compound	space group	theory	result
Ti3Mn3SiAs2	P-62m, hexagonal	r²SCAN	average Ti Bader charge 1.29 e; average Mn Bader charge 0.23 e; average Si Bader charge -1.27 e; average As Bader charge -1.65 e
WFeIr2	Pmmm, orthorhombic	r²SCAN	intraband plasma frequency 6.15 eV; Fermi-surface rms average of vF 5.92 ×10⁵ m/s; product of electrical resistivity ρ and carrier mean free path λ 8.35 ×10⁻¹⁶ Ω m²; minimum plasma frequency 5.01 eV; largest principal plasma frequency 7.42 eV; best-axis ρλ 5.85 ×10⁻¹⁶ Ω m²
BaHgS2	Pmc21, orthorhombic	r2SCAN+rVV10	effective electron mass in the a direction 0.23 m₀; effective electron mass in the b direction 0.56 m₀; me*[001] 0.66 m₀
PdIn2Sn2	I41/amd	r²SCAN	n(Sn 5s) per atom summed over filled states 1.5; mean energy of the filled tin 5s states measured from the Fermi level -6.92 eV; n(Sn 5p) per atom summed over filled states 2.4; mean energy of the filled tin 5p states measured from the Fermi level -3.42 eV